First-principles data

Q: What does DFT (r2SCAN) give for Li$_{5}$PTe (P4/mmm, No. 123)?
A: The lowest zone-center optical phonon frequency (negative if imaginary) is 58.67 cm^-1, the mean clamped-ion dielectric constant is 5.990, the static refractive index n(0) averaged over directions is 2.447 and the n$_{e}$ − n$_{o}$ is 0.033.

Task: estimate the DFT (PBEsol) result for PbSi2CGe2 (P3m1) (+2% biaxial strain in the (11-20) plane).
Answer: lowest zone-center optical phonon frequency (negative if imaginary) 57.20 cm^-1

Q: What does DFT-LDA give for Cs2Li4Br5Cl (I-42m) (at 1.5 GPa)?
A: The lowest zone-center optical phonon frequency (negative if imaginary) is 54.13 cm^-1.

Task: estimate the DFT (r2SCAN) result for Y$_{3}$Rh$_{2}$Ag intermetallic (P4/mmm, No. 123) (-0.75% biaxial strain parallel to (001)).
Answer: lowest zone-center optical phonon frequency (negative if imaginary) 59.53 cm^-1

Q: What does hybrid DFT (HSE06) give for C15 TaV$_{2}$?
A: The lowest zone-center optical phonon frequency (negative if imaginary) is 19.21 cm^-1.

Q: What does DFT-LDA give for CsHO (Cmc21) (+1.5% biaxial strain in the (001) plane)?
A: The lowest zone-center optical phonon frequency (negative if imaginary) is 72.29 cm^-1.

Task: estimate the DFT (PBEsol) result for TiWGe$_{2}$Si$_{2}$ (F222, No. 22).
Answer: lowest zone-center optical phonon frequency (negative if imaginary) 129.5 cm^-1, λ$_{e}$-ph 0.456 and average distance an electron travels between collisions at 300 K 5.473 nm

Q: What does SevenNet-l3i5 (machine-learned potential) give for iron manganese boride (Fe$_{3}$MnB$_{2}$) (Fmm2, No. 42)?
A: The lowest zone-center optical phonon frequency (negative if imaginary) is -120.8 cm^-1.